Computed values

perfect crystal of CsCl-type NiAl, pulled normal to (111) at 0 K with the lateral lattice held and no shear, in its smallest cell, which allows no slip
functional: DFT (PBEsol)
remark: not checked against measurements
ideal tensile strength (the highest normal stress): 27.9 GPa

GaAs (space group F-43m), ordered alloy with Ge on 1 of 8 Ga sites, neutral Ga7GeAs8 cell of symmetry F-43m, in tension along [111], other stresses relaxed
functional: DFT (r2SCAN)
remark: not checked against measurements; earlier instabilities weren't tested
ideal tensile strength (first peak of the true stress): 11.7 GPa
engineering tensile strain at the peak stress: 16.7 %
change in the ideal tensile strength from the pure host's: -11.4 %

cubic C (space group #227), under [111] uniaxial tensile stress
functional: DFT (r2SCAN)
remark: this method missed its lab check
ideal tensile strength (first peak of the true stress): 86.4 GPa
ratio of the ideal strength to the Young's modulus: 0.070

Σ5 (210)[001] symmetric tilt grain boundary in fcc Ir, elongated perpendicular to the interface at 0 K, in-plane lattice constrained, 30-site bicrystal, least width 3.9 Å, interfaces separated by 13 Å, 450 eV cutoff
functional: RPBE
remark: not checked against measurements; a rearranged structure's, as it gave way in part first, so it may depend much on the loading steps; usually a few % past an instability
ideal tensile strength (the highest normal stress): 27.2 GPa

cubic CoSi2 (space group #225), fluorite phase, constant 2 GPa hydrostatic tensile prestress, uniaxial tension along [111] with all other stresses relaxed, stress and strain measured from the prestressed state
functional: RPBE
remark: not checked against measurements; in r2SCAN an instability sets in before the peak
ideal tensile strength (first peak of the true stress): 29.6 GPa
engineering tensile strain at the peak stress: 32.5 %

Σ5 (310)[001] symmetric tilt grain boundary in fcc Cu, elongated perpendicular to the interface at 0 K, in-plane lattice constrained, 40-site bicrystal, least width 3.6 Å, interfaces separated by 12 Å, 450 eV cutoff
functional: DFT (r2SCAN)
remark: not checked against measurements; usually a few % past an instability
ideal tensile strength (the highest normal stress): 17.5 GPa

cubic Mo (space group #229), under [111] uniaxial tensile stress
functional: RPBE
remark: the same calculation in r2SCAN missed its lab check; in r2SCAN an instability sets in before the peak
ideal tensile strength (first peak of the true stress): 28.9 GPa

Si (space group Fd-3m), ordered alloy with O on 1 of 16 Si sites, neutral Si15O cell of symmetry Imm2, in tension along [111], other stresses relaxed
functional: DFT (r2SCAN)
remark: not checked against measurements; the cell distorts with no load, and only one orientation of that was followed; earlier instabilities weren't tested
ideal tensile strength (first peak of the true stress): 17.5 GPa
engineering tensile strain at the peak stress: 17.5 %
change in the ideal tensile strength from the pure host's: -18.2 %

AlN (space group #186), periodically ordered alloy containing 1 Be_Al per 8 Al lattice sites, wurtzite, charge-neutral Al7BeN8 supercell, space group P3m1, uniaxial tension along [0001], other stress components relaxed
functional: HSE06 on r²SCAN geometries
remark: not checked against measurements; earlier instabilities weren't tested
ideal tensile strength (estimated at r2SCAN's peak strain): 33.2 GPa

hexagonal GaN (space group #186), wurtzite, [2-1-10] tension under constant 2 GPa hydrostatic tensile stress, other stress components relaxed, stress and strain relative to the hydrostatic state
functional: HSE06 on r²SCAN geometries
remark: not checked against measurements
ideal tensile strength (estimated at r2SCAN's peak strain): 39.5 GPa